Simulation summary

* gaseous SiMe2(CF3), name: dimethyl(trifluoromethyl)silicon: B2GP-PLYP-D3(BJ)//ωB97X-D3(BJ) (remark: not checked against measurements) IE_v 8.34 eV, IP_ad 7.24 eV, vertical EA 0.95 eV, anion vertical detachment energy 2.26 eV
* gaseous GeCl3(StBu), name: (tert-butanethiolato)trichlorogermane: PBE0-D3(BJ)//ωB97X-D3(BJ) (remark: not checked against measurements) IE_v 9.34 eV, IP_ad 8.94 eV, vertical EA 0.41 eV, adiabatic electron affinity E$_{ea}$ 1.60 eV, anion vertical detachment energy 3.16 eV
* gaseous Si(GeH3)F3, name: trifluoro(germyl)silane: B2GP-PLYP-D3(BJ)//ωB97X-D3(BJ) IE_v 11.61 eV
* gaseous BMe2(NH3), name: amminedimethylboron: CCSD(T)//ωB97X-D3(BJ) (remark: not checked against measurements) IE_v 5.48 eV, IP_ad 4.59 eV
* gaseous SbF2Cl, name: chlorodifluoroantimony: CCSD(T)//ωB97X-D3(BJ) (remark: not checked against measurements) IE_v 11.54 eV, IP_ad 11.23 eV, vertical EA 0.20 eV, adiabatic electron affinity E$_{ea}$ 1.34 eV, anion vertical detachment energy 3.23 eV
* gaseous GeH(OH)2, name: hydridodihydroxogermanium: PBE0-D3(BJ)//ωB97X-D3(BJ) (remark: not checked against measurements) IE_v 8.62 eV, IP_ad 7.50 eV, vertical EA 1.02 eV, adiabatic electron affinity E$_{ea}$ 1.82 eV, anion vertical detachment energy 2.48 eV
* gaseous SiF3(dmp), name: (3-dimethylaminopropyl)trifluorosilane: B2GP-PLYP-D3(BJ)//ωB97X-D3(BJ) (remark: not checked against measurements) IE_v 9.93 eV, adiabatic IE with rearrangement upon ionization 7.85 eV
* gaseous CH3I, name: iodomethane: PBE0-D3(BJ)//ωB97X-D3(BJ) IE_v 9.39 eV, IP_ad 9.31 eV